According to r2SCAN+rVV10, non-crystalline Si0.78B0.22O1.89 (remark: a learned potential made the glass) has a density of 2.144 g/cm³, an elastic modulus of 54.5 GPa, an average cation coordination of 3.77, a bond length (mean) of 1.575 Å and a formation energy per atom (E_form) of -2.88 eV atom⁻¹.

At the r2SCAN with HSE06's shift level, non-crystalline Ga2O3-MgO-ZnO-GeO2 (33.8 mol% MgO, 20.3 mol% ZnO and 10.8 mol% GeO2, balance Ga2O3) (remark: a learned potential made the glass) shows a n(633 nm) of 1.860.

According to r²SCAN, amorphous Co63B22Zr15 (remark: a learned potential made the glass) has a density of 7.872 g/cm³, an average coordination number Z of 11.9, a bond length (mean) of 2.499 Å and a formation energy per atom (E_form) of -0.125 eV atom⁻¹.

According to r2SCAN with HSE06's shift, non-crystalline Ti0.82Bi0.13Nb0.05O1.96 (remark: a learned potential made the glass) has a computed Tauc gap energy ET of 3.88 eV and a n(633 nm) of 2.459.

According to HSE, non-crystalline La2O3-SiO2 (48.1 mol% La2O3, balance SiO2) (remark: a learned potential made the glass) has a computed band gap including tail states of 5.37 eV.

At the r2SCAN+rVV10 level, non-crystalline Ta2O5-Al2O3-Nb2O5-HfO2 (19.8 mol% HfO2, 16.2 mol% Al2O3 and 14.4 mol% Nb2O5, balance Ta2O5) (remark: a learned potential made the glass) shows a density of 6.588 g/cm³, an elastic modulus of 88.0 GPa, an average cation coordination of 5.52, a bond length (mean) of 1.961 Å and a formation energy per atom (E_form) of -3.08 eV atom⁻¹.

According to r2SCAN+rVV10, amorphous Si52La38Ca10 oxynitride with 20% N (remark: a learned potential made the glass) has a density of 4.455 g/cm³, an elastic modulus of 86.4 GPa, an average cation coordination of 5.39, a bond length (mean) of 2.183 Å and a formation energy per atom (E_form) of -2.97 eV atom⁻¹.

At the r2SCAN+rVV10 level, amorphous La30B27Si23Al20 oxide (remark: a learned potential made the glass) shows a density of 4.020 g/cm³, an elastic modulus of 80.2 GPa, an average cation coordination of 4.97, a bond length (mean) of 2.040 Å and a formation energy per atom (E_form) of -3.21 eV atom⁻¹.

At the r2SCAN with HSE06's shift level, non-crystalline Ge29Se8Si21Te42 (remark: a learned potential made the glass) shows a n(1550 nm) of 3.780.

At the r2SCAN with HSE06's shift level, amorphous Sb29Ge11Se35Te25 (remark: a learned potential made the glass) shows a n(1550 nm) of 3.906.

According to r²SCAN, non-crystalline Si0.77Mg0.23OxNy (N/(N+O) = 0.48) (remark: a learned potential made the glass) has a static dielectric constant of 7.61.

According to r²SCAN, a-Ca0.7Mg0.2Y0.1 (remark: a learned potential made the glass) has a density of 1.814 g/cm³, an average coordination number Z of 12.2, a bond length (mean) of 3.770 Å and a formation energy per atom (E_form) of 0.0588 eV atom⁻¹.